First-principles data

formula & space group & theory & remark & net magnetization [μB per atom] \\
\hline
orthorhombic Fe2GeO5 & Pnnm & r2SCAN+U & - & 0.0 \\
hexagonal Cu2HfGa & P63/mmc & r2SCAN & - & 0.0 \\
orthorhombic Ac4As3Se & Cmmm & r2SCAN & - & 0.0 \\
tetragonal MgGeAs2 & I-42d & vdW-DF-cx & - & 0.0 \\
cubic Sr5Rh6O18 & Im-3 & r2SCAN & - & 0.0 \\
tetragonal ordered Zr0.8Ti0.2N & I4/m & r2SCAN & - & 0.0 \\
monoclinic Y5Te8 & C2/m & r2SCAN+rVV10 & - & 0.0 \\
tetragonal AgIn2SbTe2 & I-4m2 & r2SCAN+rVV10 & - & 0.0 \\
alpha-Mn2GeO4 & - & r2SCAN+U & - & 0.0 \\
rhombohedral Ac2PtSe & R-3m & r2SCAN+rVV10 & - & 0.0 \\
Tm3Ni2Ga9 & Immm & r2SCAN & 4f moments left out & 0.0 \\
monoclinic Ca5Au2 & C2/c & r2SCAN+rVV10 & - & 0.0 \\
orthorhombic LaIrCu & Pnma & r2SCAN & - & 0.0 \\
cubic Au2S & Pn-3m & rev-vdW-DF2 & - & 0.0 \\
tetragonal ordered AgCd0.5Zn1.5GaS4 & P-4 & r2SCAN+rVV10 & - & 0.0 \\
cubic InTi4S8 & F-43m & r2SCAN & - & 0.0 \\
orthorhombic TaPt2 & Immm & r2SCAN & - & 0.0 \\
orthorhombic Li5Cu2Fe5O12 & Imm2 & r2SCAN+U+rVV10 & - & 0.0 \\
cubic Laves phase LaAl2 & Fd-3m & r2SCAN+rVV10 & - & 0.0 \\
calcite-type FeBO3 & - & HSE06 & - & 0.0 \\
SmInS3 & Pnma & r2SCAN & 4f moments left out & 0.0 \\
tetragonal SrCo2As2 & I4/mmm & r2SCAN & - & 0.0 \\
orthorhombic BiScSe3 & Pnma & r2SCAN+rVV10 & - & 0.0 \\
rhombohedral Tl3MnO6 & R-3 & r2SCAN & - & 0.1 \\